Task: estimate the r2SCAN+rVV10 shifted to the HSE06 gap result for tetragonal LiFrSe (P4/nmm).
Answer: refractive index n (λ → ∞) 2.14, high-frequency dielectric constant 4.57, optical constant n at 589 nm 2.25, birefringence Δn at long wavelengths 0.014, birefringence at 589 nm 0.023 and Abbe number Vd 12

Task: estimate the r2SCAN+rVV10 shifted to the HSE06 gap result for monoclinic AgSe2Cl (P21/c).
Answer: refractive index n (λ → ∞) 2.62, high-frequency dielectric constant 6.84, optical constant n at 589 nm 2.94, birefringence Δn at long wavelengths 0.127, birefringence at 589 nm 0.197 and direct absorption edge (α = 1 μm⁻¹) 2.50 eV